{"formula": "Sr4Ta2O9", "sg": "P63/m", "xc": "r²SCAN+rVV10", "E_form [eV atom⁻¹]": -3.31}
{"formula": "InAg2Au", "sg": "Pmmm", "xc": "HSE06", "remark": "doubtful: it includes the strain energy of another functional's geometry", "E_form [eV atom⁻¹]": -0.12}
{"formula": "PtZr2HfS8", "sg": "C2/m", "xc": "vdW-DF-cx", "remark": "doubtful: it includes the strain energy of another functional's geometry", "E_form [eV atom⁻¹]": -1.32}
{"formula": "Zr3Y", "sg": "P4/mmm", "xc": "r²SCAN+SOC", "E_form [eV atom⁻¹]": 0.10}
{"formula": "Pb2CaBr2Cl4", "sg": "Cm", "xc": "vdW-DF-C09", "E_form [eV atom⁻¹]": -1.91}
{"formula": "TaCsTeO6", "sg": "P312", "xc": "MACE-MPA-0 (machine-learned potential)", "E_form [eV atom⁻¹]": -2.10}
{"formula": "InCa2NaBr6", "sg": "R3", "xc": "r²SCAN", "E_form [eV atom⁻¹]": -1.98}
{"formula": "CuTi2ZrN", "sg": "P4/mmm", "xc": "HSE06", "E_form [eV atom⁻¹]": -0.81}
{"formula": "Ag2CdSiS2Se2", "sg": "Fmm2", "xc": "HSE06", "E_form [eV atom⁻¹]": -0.51}
{"formula": "LaYRhNi", "sg": "Amm2", "xc": "r²SCAN+rVV10", "E_form [eV atom⁻¹]": -0.55}
{"formula": "AgCd", "sg": "P4/nmm", "xc": "vdW-DF3-opt1", "E_form [eV atom⁻¹]": -0.03, "experimental value": "AgCd (Pm-3m): formation enthalpy = -10.9 kJ/mol (298 K)"}
{"formula": "Ge2As2O", "sg": "Cmc2_1", "xc": "GGA-PBEsol", "remark": "doubtful: two programs disagree under PBEsol", "E_form [eV atom⁻¹]": -0.36}